First-principles data

tantalum pentoxide(110) surface [Cmmm], 7.3-Å-thick slab by GGA-PBEsol → mean distance to the nearest neighbour 1.888 Å, distance between the film's outermost nuclei 5.914 Å, shortest distance between two atoms 1.834 Å
In2NP(11-20) surface [P3m1], 3.8-Å-thick slab by GGA-PBEsol → mean distance to the nearest neighbour 2.157 Å, distance between the film's outermost nuclei 3.022 Å, shortest distance between two atoms 2.049 Å
AlCu [R-3m], (11-20) surface, 5.5 Å film by GGA-PBEsol → mean distance to the nearest neighbour 2.476 Å, distance between the film's outermost nuclei 4.061 Å, shortest distance between two atoms 2.435 Å
ScIr3, (111)-oriented film, thickness of about 9 Å, with substitution of the outermost Sc by Ti by GGA-PBEsol → mean distance to the nearest neighbour 2.640 Å, height between the outermost atoms 6.586 Å, distance from a replaced site to the nearest atom of the rest of the film 2.591 Å
FeNiB2(010) surface [P2_1/m], 6.0-Å-thick slab by GGA-PBEsol (remark: doubtful) → mean distance to the nearest neighbour 1.910 Å, distance between the film's outermost nuclei 4.435 Å, shortest distance between two atoms 1.754 Å
SnGeSe4, two-dimensional (2D) nanosheet by GGA-PBEsol → mean distance to the nearest neighbour 2.593 Å, height between the outermost atoms 3.127 Å, mean distance from Se to its 3 nearest neighbours 2.634 Å
GaAl4As5(100) surface [Imm2], 4.0-Å-thick slab by GGA-PBEsol → mean distance to the nearest neighbour 2.402 Å, distance between the film's outermost nuclei 2.499 Å, shortest distance between two atoms 2.400 Å
In2BP2As(100) surface [I-4m2], 3.8-Å-thick slab by GGA-PBEsol → mean distance to the nearest neighbour 2.217 Å, distance between the film's outermost nuclei 4.763 Å, shortest distance between two atoms 1.884 Å
iron monoboride(001) surface [Cmcm], 5.9-Å-thick slab by GGA-PBEsol → mean distance to the nearest neighbour 1.918 Å, distance between the film's outermost nuclei 4.354 Å, shortest distance between two atoms 1.774 Å
Li5Sn2(0001) surface [R-3m], 19.8-Å-thick slab by GGA-PBE → mean distance to the nearest neighbour 2.828 Å, distance between the film's outermost nuclei 19.32 Å, shortest distance between two atoms 2.776 Å
Al2PAs(11-20) surface [R3m], 4.0-Å-thick slab by GGA-PBE → mean distance to the nearest neighbour 2.348 Å, distance between the film's outermost nuclei 2.590 Å, shortest distance between two atoms 2.301 Å
Ga3AlN4 [Cm], (010) surface, 7.9 Å film by DFT-LDA → mean distance to the nearest neighbour 1.855 Å, distance between the film's outermost nuclei 6.341 Å, shortest distance between two atoms 1.773 Å